compound, space group, case, theory, PBEsol equilibrium volume [Å^3/atom], energy of formation ΔEf (GGA-PBEsol) [eV atom⁻¹]
hexagonal HfMo3O8, P6_3mc, compare: mixture, GGA-PBEsol, 11.92, -2.303
BaGa3AlThN6, P1, compare: mixture, GGA-PBEsol, 13.90, -0.873
trigonal Zr5TiN6, P-3m1, compare: mixture, GGA-PBEsol, 11.38, -1.906
tetragonal GaBi, P4/nmm, compare: elements, GGA-PBEsol, 26.41, 0.049